DFT results

r²SCAN gives interstitial molecular O2 in amorphous indium gallium oxide (In:Ga = 3:1) (cavity-adjacent position occupied in the 0 charge state by spin-triplet O2, with a 2.49 Å In–O bond and the second O uncoordinated by metal) (remark: a learned potential made the glass; not checked against measurements, and a related check on crystals missed; one site in one model; in a larger cell the conduction band may take its electrons) an effective electron correlation energy (U) of 0.24 eV.
PBE0-D3(BJ) gives the gas-phase reaction Hf(NEtMe)(OMe)3 → Hf(NEtMe)(OMe)2 + OMe (remark: not checked against measurements) an enthalpy of bond dissociation at 298 K of 463.1 kJ/mol and an entropy change of the reaction at 298 K and 1 bar of 164 J/(mol K).